At the r²SCAN level, a regular Hf-O bond near the interface of HfO2 on Ge(001) (1.8 Å into the amorphous HfO2 from interface 1, the upper (001) face of Ge against HfO2, total charge 0, reaction: among the atoms of Hf-O + HF, a step that breaks O-Hf, O-Hf, O-Hf, O-Hf, Hf-O and O-H and forms O-Hf and O-H) (remark: one path at one site in one model; not checked against measurements) shows an energy of the initial state relative to the neutral site alone and HF in the gas of -1.64 eV and an energy of the final state relative to the neutral site alone and HF in the gas of -2.21 eV.
According to RPBE, an O vacancy near the interface of GeO2 on Ge(001) (5.1 Å into the amorphous GeO2 from interface 2, total charge 0, reaction: Ge-Ge + HF → Ge-F + H-Ge) (remark: one path at one site in one model; may include a change elsewhere in the stack; not checked against measurements) has an energy of the initial state relative to the neutral site alone and HF in the gas of -0.01 eV, an energy of the transition state relative to the neutral site alone and HF in the gas of 1.15 eV and an energy of the final state relative to the neutral site alone and HF in the gas of -0.49 eV.